Simulation summary

Crystal & Space group & System & Functional & Remark & Result \\
\hline
Au2Nb5Zn & P4/mmm & - & DFT (r2SCAN) & - & calculated density 10.95 g cm⁻³; decomposition energy ΔE_d (compound minus competing phases) 195 meV atom⁻¹; atomization energy per atom 5.01 eV/atom; density of states at the Fermi level 0.61 per eV per atom \\
InN3Si2 & Cmc21 & - & hybrid DFT (HSE06) & - & calculated band-gap energy 1.88 eV \\
Cu16CdBe7SnSi7Te32 & Cm & - & HSEsol & - & formation energy -0.25 eV/atom \\
Cu3GaNi3O28P8Tl & P1 & - & r²SCAN+U & the magnetic order is undecided & magnetic moment 0.02 μB/atom \\
Ti2CuHg & P4mm & - & DFT (r2SCAN) & - & V/N 16.4 Å^3/atom \\
CsLu2NaTe4 & P63/mmc & - & r²SCAN+rVV10 & - & magnetic moment 0.00 μB/atom \\
Na7O6P & P213 & - & DFT-PBEsol & - & V/N 13.4 Å^3/atom \\
RhSe2Ta6 & I4/mmm & - & rev-vdW-DF2 & - & magnetic moment 0.00 μB/atom \\
K2OPt2S7V2(100) surface & Pmn21 & - & r²SCAN+rVV10 & - & IP 4.74 eV \\
AgInP2O7 (silver indium diphosphate) & P21/c & - & hybrid DFT (HSE06) & - & calculated band-gap energy 4.49 eV \\
BeMg2Pd6 & Fm-3m & - & DFT (r2SCAN) & - & calculated density 8.60 g cm⁻³; decomposition energy ΔE_d (compound minus competing phases) 62 meV atom⁻¹; atomization energy per atom 4.03 eV/atom; density of states at the Fermi level 0.48 per eV per atom \\
AlCl2O6ScSr4 & Pmma & - & hybrid DFT (HSE06) & - & calculated lowest direct bandgap 5.46 eV \\
Co2Ga4GeZn(111) surface & P-1 & ISPIN = 1 & r²SCAN+rVV10 & - & specific surface energy 1.22 J/m2 \\
F6Rb3Y & Ia-3 & - & r²SCAN+rVV10 & - & magnetic moment 0.00 μB/atom \\
Ba2O7Ra2 & Pmma & - & r²SCAN+rVV10 & - & incompressibility 71 GPa \\
HgPt4Te3 & R-3m & - & DFT (r2SCAN) & - & magnetic moment 0.00 μB/atom \\
Ba3Pd2Te & Pmmn & - & r²SCAN+rVV10 & - & surface energy of the most stable facet and termination 0.35 J/m2; work function of the most stable termination of the lowest-energy surface 3.58 eV \\
As2BTi6 & P-62m & - & DFT (r2SCAN) & - & calculated density 5.59 g cm⁻³; decomposition energy ΔE_d (compound minus competing phases) -45 meV atom⁻¹; atomization energy per atom 5.33 eV/atom; density of states at the Fermi level 0.35 per eV per atom \\
Ni2TiO4 (nickel orthotitanate) & Fd-3m & - & r²SCAN+U & - & formation energy -2.12 eV/atom \\
GaRb2Sb2 & Pnma & - & hybrid DFT (HSE06) & - & calculated lowest direct bandgap 1.47 eV; calculated band gap including spin-orbit coupling 1.45 eV \\
IrOsSbTeS2 & P21 & - & r²SCAN+rVV10 & - & formation energy -0.41 eV/atom \\
K2Mo2O8Sn & R3m & - & hybrid DFT (HSE06) & - & magnetic moment 0.00 μB/atom \\
Ba4CaMg4Na7O32P7Si & P1 & - & DFT (r2SCAN) & - & magnetic moment 0.00 μB/atom \\
Mg24MoO32V3Zn4 & P4/mmm & - & r²SCAN+U & the magnetic order is undecided & maximum local magnetic moment 2.21 μ_B; magnetization 0.02 T; energy change from FM to the most stable non-FM ordering -62 meV per magnetic atom \\